Simulation summary

monoclinic ordered In0.1Ga0.1Al0.8As0.4Sb0.6 in Pm; revTPSS (remark: doubtful: it includes the strain energy of another functional's geometry); energy relative to the composition-weighted average of InAl4As2Sb3 and GaAl4As2Sb3 in their R3m forms 0.066 meV per atom